When 2H-Ag is calculated with GFN1-xTB (tight binding), the frequency of the lowest Γ-point optical mode (negative values denote imaginary frequencies) is 65.93 cm⁻¹. We ran DFT-LDA on monoclinic Ga4O3 (P21/m, #11) and found that its E_f is -1.24 eV/atom. We ran GGA-PBE on In2ScAlO6 (P4/mmm) (on the lattice of La2ScAlO6) and found that its electronic density of states near the Fermi level (within about 0.2 eV) is 0.390 states/eV per atom. We ran DFT-LDA on tetragonal SrCoAsO2 (P4/mmm, #123) and found that its magnetization M is 0.35 Bohr magnetons per atom. We ran GGA-PBE on LuNbO4 (P21) and found that its theoretical energy gap is 2.79 eV. We ran DFT-LDA on a sheet of Sb2Se2Te (+1.5% biaxial strain in its plane) and found that its strain energy per atom is 3.766 meV atom⁻¹ and its average in-plane stress σ2D (+ tensile, − compressive) is 1.367 N/m. When rhombohedral Li2MnV3O8 (R3m, #160) (-1.5% strain along [0001], no Poisson relaxation) is calculated with GGA-PBE (remark: doubtful: the gap is so narrow that the bands may be inverted), the effective mass of electrons is 1.66 m0. We ran PET-OMAD-S (machine-learned potential) on monoclinic Ti8Al4CN3 (P2/m, #10) ((001) in-plane biaxial strain of +1%) and found that its cell volume per atom is 13.2 Å3/atom.